{"compound": "thiospinel V2CuS4", "method": "DFT-r2SCAN", "EFG tensor eigenvalue Vzz for Cu [×10²¹ V/m²]": 0.00, "EFG tensor eigenvalue Vzz for V [×10²¹ V/m²]": -1.85, "EFG asymmetry (V)": 0.00, "unsigned quadrupole coupling constant (QCC) of V [MHz]": 2.32, "highest zero-field quadrupole resonance frequency of the V nuclei [MHz]": 0.498, "EFG tensor eigenvalue Vzz for S [×10²¹ V/m²]": 0.34}
{"compound": "Li4CdO3", "space_group": "R-3m", "method": "DFT-r2SCAN", "EFG tensor eigenvalue Vzz for Cd [×10²¹ V/m²]": -2.40, "EFG asymmetry (Cd)": 0.00}
{"compound": "Y2GaSe (yttrium gallium selenide)", "space_group": "R-3m, rhombohedral", "method": "DFT-r2SCAN", "EFG tensor eigenvalue Vzz for Se [×10²¹ V/m²]": -0.32, "EFG asymmetry (Se)": 0.00}
{"compound": "La4Bi2PN2", "space_group": "C2/m", "method": "r2SCAN+rVV10", "EFG tensor eigenvalue Vzz for N [×10²¹ V/m²]": -1.17, "EFG asymmetry (N)": 0.02, "unsigned quadrupole coupling constant (QCC) of N [MHz]": 0.579, "highest zero-field quadrupole resonance frequency of the N nuclei [MHz]": 0.437}
{"compound": "Ca-Ag-Sn compound Ca3Ag2Sn", "space_group": "P4/mmm, tetragonal", "method": "DFT-r2SCAN", "EFG tensor eigenvalue Vzz for Ag [×10²¹ V/m²]": 3.24, "EFG asymmetry (Ag)": 0.00, "EFG tensor eigenvalue Vzz for Sn [×10²¹ V/m²]": -16.2, "EFG asymmetry (Sn)": 0.00}
{"compound": "V-Ru-Ga compound V2Ru2Ga", "space_group": "Cmcm, orthorhombic", "method": "DFT-r2SCAN", "EFG tensor eigenvalue Vzz for Ga [×10²¹ V/m²]": 3.73, "EFG asymmetry (Ga)": 0.91, "unsigned quadrupole coupling constant (QCC) of Ga [MHz]": 15.4, "highest zero-field quadrupole resonance frequency of the Ga nuclei [MHz]": 8.71}
{"compound": "K2PaI8 (potassium protactinium iodide)", "space_group": "C2/m, monoclinic", "method": "r2SCAN+rVV10", "EFG tensor eigenvalue Vzz for K [×10²¹ V/m²]": -1.89, "EFG asymmetry (K)": 0.80, "unsigned quadrupole coupling constant (QCC) of K [MHz]": 2.75, "highest zero-field quadrupole resonance frequency of the K nuclei [MHz]": 1.52}
{"compound": "AgAlSnS4 (silver aluminum tin sulfide)", "space_group": "I-4, tetragonal", "method": "DFT-r2SCAN", "EFG tensor eigenvalue Vzz for Sn [×10²¹ V/m²]": -1.23, "EFG asymmetry (Sn)": 0.00, "EFG tensor eigenvalue Vzz for S [×10²¹ V/m²]": 12.2, "EFG asymmetry (S)": 0.67, "unsigned quadrupole coupling constant (QCC) of S [MHz]": 20.5, "highest zero-field quadrupole resonance frequency of the S nuclei [MHz]": 11.0}
{"compound": "LiLa2Rh4P3 (lithium lanthanum rhodium phosphide)", "space_group": "P-4m2, tetragonal", "method": "DFT-r2SCAN", "EFG tensor eigenvalue Vzz for Li [×10²¹ V/m²]": 0.09, "EFG asymmetry (Li)": 0.00, "unsigned quadrupole coupling constant (QCC) of Li [MHz]": 0.091, "highest zero-field quadrupole resonance frequency of the Li nuclei [MHz]": 0.046, "EFG tensor eigenvalue Vzz for La [×10²¹ V/m²]": -6.68, "EFG asymmetry (La)": 0.32}
{"compound": "Au-In-Al compound Au8In2Al3", "space_group": "Cmmm, orthorhombic", "method": "DFT-r2SCAN", "EFG tensor eigenvalue Vzz for In [×10²¹ V/m²]": -4.62, "EFG asymmetry (In)": 0.70, "unsigned quadrupole coupling constant (QCC) of In [MHz]": 86.2, "highest zero-field quadrupole resonance frequency of the In nuclei [MHz]": 13.8}
{"compound": "K2Li2TiSe4 (potassium lithium titanium selenide)", "space_group": "I-42m, tetragonal", "method": "r2SCAN+rVV10", "EFG tensor eigenvalue Vzz for K [×10²¹ V/m²]": 1.59, "EFG asymmetry (K)": 0.96, "unsigned quadrupole coupling constant (QCC) of K [MHz]": 2.32, "highest zero-field quadrupole resonance frequency of the K nuclei [MHz]": 1.33, "EFG tensor eigenvalue Vzz for Li [×10²¹ V/m²]": -0.062, "EFG asymmetry (Li)": 0.63}
{"compound": "SrCr3B4O12", "space_group": "R32, rhombohedral", "method": "r2SCAN+U", "EFG tensor eigenvalue Vzz for Sr [×10²¹ V/m²]": -4.35, "EFG asymmetry (Sr)": 0.00, "unsigned quadrupole coupling constant (QCC) of Sr [MHz]": 32.1, "highest zero-field quadrupole resonance frequency of the Sr nuclei [MHz]": 5.35, "EFG tensor eigenvalue Vzz for Cr [×10²¹ V/m²]": 3.84, "EFG asymmetry (Cr)": 0.33}
{"compound": "Ti4VIr5", "space_group": "Pmmm", "method": "DFT-r2SCAN", "EFG tensor eigenvalue Vzz for V [×10²¹ V/m²]": -1.19, "EFG asymmetry (V)": 0.94, "unsigned quadrupole coupling constant (QCC) of V [MHz]": 1.50, "highest zero-field quadrupole resonance frequency of the V nuclei [MHz]": 0.291}
{"compound": "AuPS2", "space_group": "Cm, monoclinic", "method": "r2SCAN+rVV10", "EFG tensor eigenvalue Vzz for P [×10²¹ V/m²]": 4.80, "EFG asymmetry (P)": 0.32}
{"compound": "Li2PbNiO4 (lithium lead nickel oxide)", "space_group": "Imma, orthorhombic", "method": "r2SCAN+U", "EFG tensor eigenvalue Vzz for Pb [×10²¹ V/m²]": -22.5, "EFG asymmetry (Pb)": 0.38, "EFG tensor eigenvalue Vzz for Ni [×10²¹ V/m²]": 1.55, "EFG asymmetry (Ni)": 0.17, "unsigned quadrupole coupling constant (QCC) of Ni [MHz]": 6.09, "highest zero-field quadrupole resonance frequency of the Ni nuclei [MHz]": 3.06}
{"compound": "Sc6P2Te3S", "space_group": "C2/m, monoclinic", "method": "DFT-r2SCAN", "EFG tensor eigenvalue Vzz for P [×10²¹ V/m²]": 0.08, "EFG asymmetry (P)": 0.51, "EFG tensor eigenvalue Vzz for S [×10²¹ V/m²]": -0.95, "EFG asymmetry (S)": 0.37, "unsigned quadrupole coupling constant (QCC) of S [MHz]": 1.60, "highest zero-field quadrupole resonance frequency of the S nuclei [MHz]": 0.818}
{"compound": "Rb4OCl", "space_group": "C2/c, monoclinic", "method": "r2SCAN+rVV10", "EFG tensor eigenvalue Vzz for O [×10²¹ V/m²]": -0.58, "EFG asymmetry (O)": 0.05, "unsigned quadrupole coupling constant (QCC) of O [MHz]": 0.360, "highest zero-field quadrupole resonance frequency of the O nuclei [MHz]": 0.108, "EFG tensor eigenvalue Vzz for Cl [×10²¹ V/m²]": -0.74, "EFG asymmetry (Cl)": 0.28}
{"compound": "Pd2Al5", "space_group": "C2/c", "method": "DFT-r2SCAN", "EFG tensor eigenvalue Vzz for Pd [×10²¹ V/m²]": 1.95, "EFG asymmetry (Pd)": 0.96, "unsigned quadrupole coupling constant (QCC) of Pd [MHz]": 31.1, "highest zero-field quadrupole resonance frequency of the Pd nuclei [MHz]": 8.29}
{"compound": "Mg-Ni-In compound Mg2Ni3In3", "space_group": "P63/mcm, hexagonal", "method": "DFT-r2SCAN", "EFG tensor eigenvalue Vzz for Mg [×10²¹ V/m²]": -0.40, "EFG asymmetry (Mg)": 0.00, "unsigned quadrupole coupling constant (QCC) of Mg [MHz]": 1.93, "highest zero-field quadrupole resonance frequency of the Mg nuclei [MHz]": 0.579, "EFG tensor eigenvalue Vzz for Ni [×10²¹ V/m²]": -2.28, "EFG asymmetry (Ni)": 0.52}
{"compound": "Cu-Au-Al compound Cu2AuAl", "space_group": "Pmmn, orthorhombic", "method": "DFT-r2SCAN", "EFG tensor eigenvalue Vzz for Cu [×10²¹ V/m²]": -0.86, "EFG asymmetry (Cu)": 0.00, "unsigned quadrupole coupling constant (QCC) of Cu [MHz]": 4.60, "highest zero-field quadrupole resonance frequency of the Cu nuclei [MHz]": 2.30, "EFG tensor eigenvalue Vzz for Al [×10²¹ V/m²]": -0.60, "EFG asymmetry (Al)": 0.90}
{"compound": "Y6Sb3As2Se", "space_group": "C2/m, monoclinic", "method": "r2SCAN+rVV10", "EFG tensor eigenvalue Vzz for As [×10²¹ V/m²]": -1.21, "EFG asymmetry (As)": 0.39, "unsigned quadrupole coupling constant (QCC) of As [MHz]": 9.12, "highest zero-field quadrupole resonance frequency of the As nuclei [MHz]": 4.68, "EFG tensor eigenvalue Vzz for Se [×10²¹ V/m²]": -2.40, "EFG asymmetry (Se)": 0.44}
{"compound": "Ti4RhBi2", "space_group": "I4/mcm", "method": "DFT-r2SCAN", "EFG tensor eigenvalue Vzz for Ti [×10²¹ V/m²]": 2.96, "EFG asymmetry (Ti)": 0.10, "unsigned quadrupole coupling constant (QCC) of Ti [MHz]": 17.7, "highest zero-field quadrupole resonance frequency of the Ti nuclei [MHz]": 3.79, "EFG tensor eigenvalue Vzz for Rh [×10²¹ V/m²]": -4.14, "EFG asymmetry (Rh)": 0.00}
{"compound": "cubic antiperovskite BiBa3N", "method": "r2SCAN+rVV10", "EFG tensor eigenvalue Vzz for Ba [×10²¹ V/m²]": -32.2, "EFG asymmetry (Ba)": 0.00, "unsigned quadrupole coupling constant (QCC) of Ba [MHz]": 184, "highest zero-field quadrupole resonance frequency of the Ba nuclei [MHz]": 91.8, "EFG tensor eigenvalue Vzz for Bi [×10²¹ V/m²]": 0.00, "EFG tensor eigenvalue Vzz for N [×10²¹ V/m²]": 0.00}
{"compound": "Ba2CuAu", "space_group": "Pmc21", "method": "DFT-r2SCAN", "EFG tensor eigenvalue Vzz for Cu [×10²¹ V/m²]": 4.02, "EFG asymmetry (Cu)": 0.84, "unsigned quadrupole coupling constant (QCC) of Cu [MHz]": 21.4, "highest zero-field quadrupole resonance frequency of the Cu nuclei [MHz]": 11.9}
{"compound": "YNpAs2 (yttrium neptunium arsenide)", "space_group": "P4/mmm, tetragonal", "method": "DFT-r2SCAN", "EFG tensor eigenvalue Vzz for Y [×10²¹ V/m²]": -0.19, "EFG asymmetry (Y)": 0.61}
{"compound": "SnCs2Ge3O9", "space_group": "P63/m, hexagonal", "method": "DFT-r2SCAN", "EFG tensor eigenvalue Vzz for Ge [×10²¹ V/m²]": 8.87, "EFG asymmetry (Ge)": 0.79, "unsigned quadrupole coupling constant (QCC) of Ge [MHz]": 42.0, "highest zero-field quadrupole resonance frequency of the Ge nuclei [MHz]": 6.64}
{"compound": "Al2Te2IBr", "space_group": "Cm, monoclinic", "method": "r2SCAN+rVV10", "EFG tensor eigenvalue Vzz for I [×10²¹ V/m²]": 50.5, "EFG asymmetry (I)": 0.12, "unsigned quadrupole coupling constant (QCC) of I [MHz]": 840, "highest zero-field quadrupole resonance frequency of the I nuclei [MHz]": 251, "EFG tensor eigenvalue Vzz for Br [×10²¹ V/m²]": 30.9, "EFG asymmetry (Br)": 0.02}
{"compound": "La2Cu3In5", "space_group": "Ibam", "method": "DFT-r2SCAN", "EFG tensor eigenvalue Vzz for La [×10²¹ V/m²]": 5.46, "EFG asymmetry (La)": 0.05, "unsigned quadrupole coupling constant (QCC) of La [MHz]": 27.2, "highest zero-field quadrupole resonance frequency of the La nuclei [MHz]": 5.83}
{"compound": "Ca3MnN4 (calcium manganese nitride)", "space_group": "Pmn21, orthorhombic", "method": "DFT-r2SCAN", "EFG tensor eigenvalue Vzz for Mn [×10²¹ V/m²]": -5.84, "EFG asymmetry (Mn)": 0.11, "unsigned quadrupole coupling constant (QCC) of Mn [MHz]": 46.6, "highest zero-field quadrupole resonance frequency of the Mn nuclei [MHz]": 13.9}
{"compound": "Sr-Ir-Al compound SrIrAl11", "space_group": "C2/m, monoclinic", "method": "DFT-r2SCAN", "EFG tensor eigenvalue Vzz for Sr [×10²¹ V/m²]": -1.27, "EFG asymmetry (Sr)": 0.06, "unsigned quadrupole coupling constant (QCC) of Sr [MHz]": 9.39, "highest zero-field quadrupole resonance frequency of the Sr nuclei [MHz]": 1.56}
{"compound": "BaPdScSe3 (barium palladium scandium selenide)", "space_group": "Pnma, orthorhombic", "method": "r2SCAN+rVV10", "EFG tensor eigenvalue Vzz for Ba [×10²¹ V/m²]": -4.33, "EFG asymmetry (Ba)": 0.39, "unsigned quadrupole coupling constant (QCC) of Ba [MHz]": 24.7, "highest zero-field quadrupole resonance frequency of the Ba nuclei [MHz]": 12.6, "EFG tensor eigenvalue Vzz for Sc [×10²¹ V/m²]": -1.35, "EFG asymmetry (Sc)": 0.72}
{"compound": "Pt-Cu compound Pt2Cu", "space_group": "Cmcm, orthorhombic", "method": "DFT-r2SCAN", "EFG tensor eigenvalue Vzz for Cu [×10²¹ V/m²]": 1.14, "EFG asymmetry (Cu)": 0.07, "unsigned quadrupole coupling constant (QCC) of Cu [MHz]": 6.08, "highest zero-field quadrupole resonance frequency of the Cu nuclei [MHz]": 3.04}